amorphous SiCN:H with a hydrogen content of 39 at.% (simulation cell Si$_{36}$N$_{22}$C$_{28}$H$_{54}$), reaction Si-H + HF → Si-F + H2 of one molecule with one Si-H bond, at one 1.47 Å bond picked as typical, with the attacked Si bonded to 1 H and 3 N, and the leaving H to 1 Si, at the transition state by r2SCAN+rVV10 (remark: the glass is a bond-switching model) => magnitude of the imaginary frequency with all other glass atoms fixed 758 cm-1, distance of the departing hydrogen atom from the attacked silicon atom 1.67 Å, distance of the molecule's fluorine atom from the attacked silicon atom 2.13 Å, F(molecule)–H(transferred) distance 1.19 Å, H···H separation (leaving atom to transferred atom) 0.97 Å
amorphous SiCN:H with a hydrogen content of 21 at.% (simulation cell Si$_{46}$N$_{32}$C$_{26}$H$_{28}$), reaction Si-H + H2O → Si-OH + H2 of one molecule with one Si-H bond, at one 1.49 Å bond picked for a low transition state and for a low product, with the attacked Si bonded to 1 H and 3 N, and the leaving H to 1 Si, at the transition state by r2SCAN+rVV10 (remark: the glass is a bond-switching model) => magnitude of the imaginary frequency with all other glass atoms fixed 1016 cm-1, distance of the departing hydrogen atom from the attacked silicon atom 1.70 Å, distance of the molecule's oxygen atom from the attacked silicon atom 1.87 Å, O(molecule)–H(transferred) distance 1.12 Å, H···H separation (leaving atom to transferred atom) 1.16 Å
non-crystalline SiC hydrogenated to 42 at.% H (cell formula Si$_{40}$C$_{44}$H$_{60}$), reaction Si-Si + H2O → Si-OH + H-Si of one molecule with one Si-Si bond, at one 2.4 Å bond picked for a low transition state, with the attacked Si bonded to 3 C and 1 Si, and the leaving Si to 3 C and 1 Si at angles of 96°, 101° and 118° to the bond, at the transition state by r2SCAN+rVV10 (remark: the glass is a bond-switching model; other bonds change too) => magnitude of the imaginary frequency with all other glass atoms fixed 1179 cm-1, distance between the attacked and leaving Si atoms 2.73 Å, distance of the molecule's oxygen atom from the attacked silicon atom 2.04 Å, O(molecule)–H(transferred) distance 1.30 Å, distance between the leaving Si and the transferred H 1.77 Å
amorphous porous organosilicate (SiCOH) with a 2:3 molar ratio of methyl groups to silicon (Si$_{27}$C$_{18}$O$_{45}$H$_{54}$ structural model), reaction Si-CH3 + H2 → Si-H + CH4 of one molecule with one Si-CH3 bond, TS geometry, one site chosen for a low TS energy (before reaction: bond length 1.84 Å, Si under attack bound to 3 O and 1 C, departing C bound to 3 H and 1 Si at 109°, 111° and 112° from the bond) by r2SCAN+rVV10 (remark: the glass is a bond-switching model; other bonds change too) => magnitude of the imaginary frequency with all other glass atoms fixed 1253 cm-1, distance of the departing carbon atom from the attacked silicon atom 2.17 Å, distance between the attacked Si and the attacking H of the molecule 1.67 Å, interatomic distance between the reacting molecule's attacking H and the migrating H 1.13 Å, distance between the leaving C and the transferred H 1.36 Å